{"formula": "ZnGaInO4", "sg": "P2/m", "case": "Zn-on-Ga antisite defect (ZnGa), Ga/Zn row ordering, q = 0, S = 1/2, near-Cs symmetry", "xc": "HSE06 hybrid DFT", "total spin population on the Ga atoms [electrons]": -0.01, "total spin population on the In atoms [electrons]": 0.00, "total spin population on the O atoms [electrons]": 1.00, "total spin population on the Zn atoms [electrons]": 0.01}
{"formula": "α-GaN", "case": "defect pair of an O substitutional on N and a Ga vacancy (ON–VGa), defect charge -1, electron spin 1/2, point symmetry ~C1", "xc": "DD-PBE0 on HSE06 geometries", "total spin population on the Ga atoms [electrons]": -0.01, "total spin population on the N atoms [electrons]": 1.01, "total spin population on the O atoms [electrons]": 0.00}
{"formula": "β-Ga2O3", "sg": "C2/m", "case": "interstitial N, charge +1, spin 1, about Cs symmetry", "xc": "HSE06 hybrid DFT", "total spin population on the Ga atoms [electrons]": 0.10, "total spin population on the N atoms [electrons]": 1.07, "total spin population on the O atoms [electrons]": 0.83}